| Crystal | Theory | Remark | Result |
|---|---|---|---|
| cyclo[CCHCHCHCHCH]_ad → CHCHCHCHCCH_ad on the (111) surface of Mo | RPBE//rev-vdW-DF2 | - | barrier height from the adsorbed reactant to the transition state 0.60 eV |
| CH3C(C)CCCH3(ads) → 2 CH3CC(ads) on Ru(10-11) | RPBE//rev-vdW-DF2 | - | barrier height from the adsorbed reactant to the transition state 0.84 eV |
| cyclo[CH2CH2CH2CH2CH2CH2CHCH]_ads → cyclo[CH2CH2CH2CHCH2CH2CHCH]_ads + H_ads at the rhodium (111) surface | r2SCAN+rVV10//rev-vdW-DF2 | the same calculation in rev-vdW-DF2 missed its lab check; the slab's lower magnetic state isn't used | barrier height from the adsorbed reactant to the transition state 0.80 eV; ETS − E(gas-phase reactant) -1.25 eV |